Calculations on a surface O atom (bonded to O and 4 La; 2.1 Å below the adsorbate-free surface's top heavy atom) beside reacted SF6 (split into F4S (on La) and 2 × F (on La)) on pristine hexagonal La2O3(0001) (coverage = 0.83/nm2) with r2SCAN on r2SCAN+rVV10 geometries (remark: other products may be lower) yield an initial-state Bader charge of O (no core hole) of -0.77 e.